Calculated properties

Task: estimate the M11-L result for rhombohedral AgHSeZn (R-3m) (fixed NaZnSeH cell).
Answer: theoretical Eg^dir 2.105 eV

Task: estimate the TASK result for C5H3ClN2O2 (P1) (at 4 GPa).
Answer: theoretical Eg^dir 3.128 eV

Task: estimate the WC result for cubic Sc2Ti2O7 (scandium titanium oxide) (Fd-3m) (at p = 16 GPa).
Answer: theoretical Eg^dir 2.334 eV

Task: estimate the hybrid DFT (HSE06) result for Cs4CdSc2Cl12 (R-3m) (+2.25% shear strain between [11-20] and [1-100]).
Answer: theoretical Eg^dir 5.004 eV, energy difference ΔE with respect to the unstrained lattice 0.561 meV atom⁻¹ and shear stress component 0.247 GPa

Task: estimate the hybrid DFT (HSE06) result for rhombohedral As2GeTe4 (R-3m) (under biaxial strain of +1% in the (0001) plane, other dimensions fixed).
Answer: theoretical Eg^dir 0.516 eV

Task: estimate the DFT (r2SCAN) result for orthorhombic O6Si2Ti (C222).
Answer: theoretical Eg^dir 4.736 eV

Task: estimate the rev-vdW-DF2 result for ZrTe2O6 (P-3m1).
Answer: theoretical Eg^dir 3.489 eV

Q: What does GW (G0W0 from PBEsol) give for β-acetonitrile (C2H3N) (Cmc21) (at p = 3 GPa)?
A: The theoretical Eg^dir is 9.874 eV.

Q: What does hybrid DFT (HSE06) give for rhombohedral Sc3InO6 (scandium indium oxide) (R3) (fixed Sc3VO6 cell)?
A: The theoretical Eg^dir is 6.022 eV and the median ħω of optical transitions is 10.04 eV.

Q: What does r2SCAN+D3(BJ) give for monoclinic TiMo2S6 (titanium molybdenum sulfide) (Cm) (biaxially strained by -2% in the (100) plane) (remark: doubtful: the gap is so narrow that the bands may be crossed or inverted)?
A: The theoretical Eg^dir is 0.196 eV.

Q: What does HLE17 give for monoclinic C12H30I4N2 (C2/m)?
A: The theoretical Eg^dir is 2.050 eV.

Task: estimate the RS-DDH result for rhombohedral NaCdI3 (sodium cadmium iodide) (R-3).
Answer: theoretical Eg^dir 3.883 eV

Q: What does hybrid DFT (HSE06) give for body-centered cubic Ag3O4P (+0.8% axial strain in the [001] direction)?
A: The theoretical Eg^dir is 1.910 eV, the median ħω of optical transitions is 10.60 eV, the energy difference ΔE with respect to the unstrained lattice is 0.111 meV atom⁻¹ and the σ (uniaxial, tension positive) is 0.408 GPa.

Task: estimate the GW (G0W0 from r2SCAN) result for triclinic C12H10Br2ZnN2O4 (P-1).
Answer: theoretical Eg^dir 4.928 eV

Task: estimate the DFT (r2SCAN) result for rhombohedral MgAl10O16 (magnesium aluminum oxide) (R3m) (-1.6% axial strain in the [1-100] direction).
Answer: theoretical Eg^dir 5.683 eV

Q: What does HISS give for rhombohedral BrITeZr (R3m)?
A: The theoretical Eg^dir is 1.461 eV and the hole conductivity effective mass (directional harmonic mean) is 0.681 m₀.